Computed values

PBE run on trigonal GaAlN2 [P3m1], biaxially strained by -1.6% in the (10-10) plane finished: ΔE vs. the undeformed cell = 6.956 meV per atom, mean biaxial stress (tension positive) = -6.296 GPa
PBEsol0 run on rutile TiO2 [P42/mnm] finished: calculated smallest direct gap = 4.120 eV [experiment: smallest direct gap = 3.2 eV (rutile)]